First-principles data

We ran r2SCAN+rVV10 on PdI2Br [C2/m] and found that its mass density is 6.17 g/cm³, its energy above the convex hull of competing phases is 15 meV atom⁻¹ and its E_coh is 2.46 eV atom⁻¹.
When Fe3Mg7O10 [C2/m] is calculated with r2SCAN+U, the mass density is 4.18 g/cm³, the energy above the convex hull of competing phases is 40 meV atom⁻¹ and the DOS(E_F) is 0.11 per eV per atom.
When c-BAs is calculated with r2SCAN+rVV10, the mass density is 5.23 g/cm³, the energy above the convex hull of competing phases is 7 meV atom⁻¹ and the E_coh is 4.80 eV atom⁻¹. In experiments on it, the density is 5.22 g/cm³.
When AgK3Br4 [Pm-3m] is calculated with r2SCAN+rVV10, the mass density is 3.58 g/cm³, the energy above the convex hull of competing phases is 68 meV atom⁻¹ and the E_coh is 3.01 eV atom⁻¹.
We ran r²SCAN on PtRuZr2Sb2 [Pmc2_1] and found that its mass density is 10.31 g/cm³, its energy above the convex hull of competing phases is 271 meV atom⁻¹, its E_coh is 5.50 eV atom⁻¹ and its DOS(E_F) is 0.13 per eV per atom.
When Nd4Te3S4 [C2/m] is calculated with GGA-PBE, the mass density is 5.31 g/cm³ and the energy above the convex hull of competing phases is 13 meV atom⁻¹.
We ran r²SCAN on YNi3Sn2 [P-62m] and found that its mass density is 8.06 g/cm³, its E_coh is 4.54 eV atom⁻¹ and its DOS(E_F) is 0.61 per eV per atom.
When WSc3O6 [Ia-3] is calculated with r²SCAN, the mass density is 5.77 g/cm³, the energy above the convex hull of competing phases is 184 meV atom⁻¹ and the E_coh is 6.91 eV atom⁻¹.
We ran r²SCAN on Lu2PbF8 [C2/m] and found that its mass density is 8.27 g/cm³ and its E_coh is 5.58 eV atom⁻¹.
When Pd3Th [Pm-3m] is calculated with GGA-PBE, the mass density is 12.16 g/cm³, the energy above the convex hull of competing phases is 33 meV atom⁻¹, the E_coh is 5.26 eV atom⁻¹ and the DOS(E_F) is 0.39 per eV per atom.
When ThCaB2N4 [R32] is calculated with r2SCAN+rVV10, the mass density is 6.15 g/cm³, the energy above the convex hull of competing phases is -7 meV atom⁻¹ and the E_coh is 6.60 eV atom⁻¹.
We ran r²SCAN on RhRuCaP2 [P4/nmm] and found that its mass density is 6.40 g/cm³, its E_coh is 5.15 eV atom⁻¹ and its DOS(E_F) is 0.451 per eV per atom.